With PBE, we obtain for MoVN2 (P-3m1, no. 164) an electronic density of states near the Fermi level (within about 0.4 eV) of 0.468 states/eV per atom.

Calculations on a Hf_Ti center in Ti2LaLiO6 (Pmm2, no. 25) (substitution level 1/8) with r2SCAN yield a lattice constant a of 3.900 Å, a lattice parameter b of 7.810 Å, a unit cell dimension c of 3.970 Å, a mean dopant–neighbour distance over the 6 closest atoms of 2.050 Å and a relative change in volume per atom of 2.065 %.

Calculations on ordered SnGe0.5Si3.5C (Cm, no. 8) with PBEsol (remark: doubtful: the cell and its end members may not have kept one structure) yield an enthalpy of mixing ΔH_mix from the Cm end members Ge3Si7C2 and Sn3Si7C2 of 43.15 meV/atom.

With PBE+D3(BJ), we obtain for CuMgClBr3 (Cm, no. 8) an average spacing between neighboring layers of 6.077 Å.

Calculations on a (11-20)-oriented ordered Sc0.5In0.5N surface (R-3m, no. 166) (9.8 Å slab) with PBE (remark: doubtful: it includes the strain energy of another functional's geometry) yield a γ_surf of 1.91 J/m².

With PET-MAD-S 1.6+D3(BJ) (machine-learned potential), we obtain for LaRbF4 (R-3m, no. 166) a lowest Γ-point phonon frequency excluding acoustic modes (imaginary reported as negative) of 68.00 1/cm.

Calculations on MnNiAs2O6 (R3m) with rSCAN yield a largest local spin magnetic moment μ_spin of 3.015 Bohr magnetons.

Calculations on a slab cut parallel to the (10-10) plane of ZnTe (thickness ≈ 11 Å, Se substituted for the outermost Te) with PBEsol yield an average nearest-neighbor distance ⟨dNN⟩ of 2.501 Å, a distance between the outermost atomic planes of 8.474 Å and a substituent–host nearest-neighbor distance in the film of 2.338 Å.

With PBEsol, we obtain for a V_C^0 center (site 1 of 3) in GeSi8C3 (P3m1, no. 156) (supercell size: 36 atoms, reference: pure elements) (remark: doubtful) a formation energy E_f of -1.63 eV.

Calculations on a 2D sheet of molybdomenite (PbSeO3) (3-layer slab) with rVV10 yield an EA of 3.18 eV.

Calculations on orthorhombic tridymite (SiO2) (C2221, no. 20) with PBE+D3(BJ) (remark: doubtful: it includes the strain energy of another functional's geometry) yield an enthalpy of formation of -2.81 eV per atom. Experiment gives SiO2 (phase not stated) a formation enthalpy of -910.9 kJ/mol (298 K).

Calculations on a V_Ge^0 center (site 2 of 7) in Ge7Si5 (P1, no. 1) (24-atom simulation cell) with GFN1-xTB (tight binding) yield a calculated E_LUMO − E_HOMO of 0.000 eV.

Calculations on ordered In0.5Ga0.5P0.5As0.5 (Cm, no. 8) with PET-OMat-S (machine-learned potential) yield a volume per atom of 25.0 Å3/atom.

Calculations on N substituting for O (next to 1 Cu) in Cu2ScAlO4 (P-3m1) (1 in 16) with PBEsol yield a lattice constant a of 3.031 Å, a unit cell dimension c of 11.41 Å, an avg. dopant–NN distance of 1.772 Å and a relative change in volume per atom of 0.212 %.

With PBE, we obtain for a (110) film of CuSn4 (about 8 Å thick, with In for the outermost Sn) (remark: doubtful) an electronic density of states near the Fermi level (within about 0.2 eV) of 0.413 states/eV per atom.

Calculations on a (1 0 0)-oriented δ-ZnCl2 surface (12.8 Å slab) with PBEsol yield an E_vac − E_VBM of 7.12 eV.